First-principles data

We ran r²SCAN on silica sodalite (SiO2) in Im-3m (element: O) and found that its mean screening shift of O 1s is 3.81 eV.
We ran r²SCAN on Ba4V2O8Te in C2/m (element: O) and found that its mean screening shift of O 1s is 1.29 eV.
When sodium niobate in R3c (element: O) is calculated with r²SCAN, the mean screening shift of O 1s is 1.29 eV.
When cesium uranate in I4/mmm (element: O) is calculated with r²SCAN, the mean screening shift of O 1s is 1.19 eV.